Formula; Case; Functional; Remark; Result
bare monoclinic HfO2(-111); "surface Hf atom (bonded to 6 O, and to N of the adsorbate; 0.8 Å below the adsorbate-free surface's top heavy atom; one of 2 alike) beside intact adsorbed ZrCp(NMe2)3, coverage 0.76 per nm²"; r2SCAN+rVV10; -; "shortest bond length Hf-O 2.09 Å; longest bond length Hf-O 2.26 Å; bond length Hf-N (to the adsorbate) 2.30 Å"
gas-phase dissociation Sb(tBu)Cl2 → SbCl2 + tBu; -; r2SCAN-D4//ωB97X-D3(BJ); not checked against measurements; bond dissociation energy at 0 K 1.96 eV